{"formula": "4H-SiC", "case": "(B_Si–F_i) defect complex, 4H polytype, charge -1, spin 1/2, on the quasi-cubic site of Si, about C1 symmetry, nucleus: Si with 4 C at 1.83 to 1.89 Å, 4.29 Å from the atom with the most spin", "xc": "DD-PBE0 on HSE06 geometries", "remark": "this charge is never the stable one; the isotropic part lacks core polarization", "isotropic ²⁹Si hyperfine coupling a [MHz]": -29.2, "axial ²⁹Si hyperfine coupling b (A∥ = a + 2b) [MHz]": -3.16}